compound & space group & lab value & functional & result \\
\hline
Ba5Y8Co4O21 & I4/m & - & r2SCAN+U & D_calc 6.06 g/cm3 \\
LiEuF3 & Pm-3m, #221 & - & HSE06 & calculated bandgap energy 3.53 eV \\
MgFeRhIr & F-43m, #216 & - & r2SCAN & Fe local moment 3.41 μ_B; Rh local moment 0.55 μ_B; Ir local moment 0.51 μ_B \\
BaAl2Se4 & P4/nbm, #125 & BaAl2Se4 (P4/nnc): density = 4.18 g/cm³ (directly measured density) & r2SCAN+rVV10 & convex hull distance ΔE_hull 0.0 meV/atom; E_coh 4.45 eV/atom; D_calc 4.23 g/cm3 \\
BaAgCr2O8 & P-1, #2 & - & r2SCAN shifted to the HSE06 gap & long-wavelength limit of the optical refractive index n∞ 2.26; high-frequency dielectric constant ε∞ 5.10; RI at 589 nm 2.07; zero-frequency electronic birefringence Δn(0) 0.262; refractive-index anisotropy at 589 nm 0.974; direct optical absorption onset E_onset at 1 μm⁻¹ 1.90 eV \\
CaNiAsH2 & P63/mmc & - & r2SCAN & real part ε1 of the complex permittivity for 633 nm light 3.5; imaginary dielectric function ε2(633 nm) 8.3 \\
Cu3SiTe4 & I-42m, #121 & - & r2SCAN+rVV10 & C11 81.2 GPa; C12 53.5 GPa; C13 55.4 GPa; C33 82.3 GPa; C44 31.5 GPa; C66 29.1 GPa \\
Sr2Ir2In & Immm, #71 & - & r2SCAN & intraband plasma frequency 3.58 eV; r.m.s. Fermi speed 5.83 ×10⁵ m/s; resistivity–mean free path product (ρλ) 24.0 ×10⁻¹⁶ Ω m²; ħω_p,min 2.40 eV; largest intraband plasma frequency 4.08 eV; resistivity–mean free path product along the best axis 19.2 ×10⁻¹⁶ Ω m² \\
K5TlBr6 & C2/m & - & r2SCAN+rVV10 & average volume of potassium atoms by Bader partitioning 21.9 Å³; average volume of thallium atoms by Bader partitioning 33.4 Å³; average volume of bromine atoms by Bader partitioning 46.5 Å³ \\
delta1-lithium zinc orthophosphate & - & - & HSE06 & calculated bandgap energy 6.27 eV \\
TiMnB4 & P6/mmm, #191 & - & r2SCAN & L* (CIELAB colour) 78; CIE 1976 a* coordinate -1; b* (CIELAB color) 6; chroma in the CIE L*a*b* colour space 7 \\
RbPuGeS4 & P-1, #2 & - & r2SCAN+rVV10 & Pu local moment 4.77 μ_B \\